When ScAlO3 (R3m) is calculated with r2SCAN+rVV10, the net magnetic moment μ is 0.0 Bohr magnetons per atom.
We ran r2SCAN+U on BaNiTeO6 (P312) and found that its net magnetic moment μ is 0.0 Bohr magnetons per atom.
We ran r2SCAN on La2Pa6As7 (Fm-3m) and found that its net magnetic moment μ is 0.0 Bohr magnetons per atom.
When NaCuO2 (C2/m) is calculated with r2SCAN+rVV10, the net magnetic moment μ is 0.0 Bohr magnetons per atom.
When KLaF4 (P4/mmm) is calculated with r2SCAN, the net magnetic moment μ is 0.0 Bohr magnetons per atom.
When HfIrGe (Pnma) is calculated with r2SCAN, the net magnetic moment μ is 0.0 Bohr magnetons per atom.
When Cs2PdI2Cl4 (I4/mmm) is calculated with r2SCAN+rVV10, the net magnetic moment μ is 0.0 Bohr magnetons per atom.
We ran r2SCAN on Pt2Tl2Ga (P-3m1) and found that its net magnetic moment μ is 0.0 Bohr magnetons per atom.
When Tb2Mg3Ni2 (Cmmm) is calculated with r2SCAN (remark: 4f moments left out), the net magnetic moment μ is 0.0 Bohr magnetons per atom.
We ran r2SCAN+rVV10 on CdAl2Se4 (I-42m) and found that its net magnetic moment μ is 0.0 Bohr magnetons per atom.
When Tb2Mg3Ni3 (Cm) is calculated with r2SCAN (remark: 4f moments left out), the net magnetic moment μ is 0.0 Bohr magnetons per atom.
We ran r2SCAN on KRhIn3 (Pm-3m) and found that its net magnetic moment μ is 0.0 Bohr magnetons per atom.